First-principles data

crystal & symmetry & functional & mean atomic volume [Å³/atom] \\
\hline
CSi$_{5}$ & P$\bar{6}$m2, hexagonal & MACE-MPA-0 (machine-learned potential) & 17.0 \\
SnSi$_{7}$C$_{8}$ & P3m1, trigonal & PBEsol & 11.0 \\